Simulation summary

[DFT-r2SCAN] sapphire (Al2O3), substitutional vanadium impurity at the Al site, neutral, 2 unpaired electrons: on-site force constant of V along the softest direction = 23.8 eV/Å², intermediate principal value of the onsite force-constant tensor Φii of the vanadium atom = 27.7 eV/Å², on-site force constant of V along the stiffest direction = 27.7 eV/Å²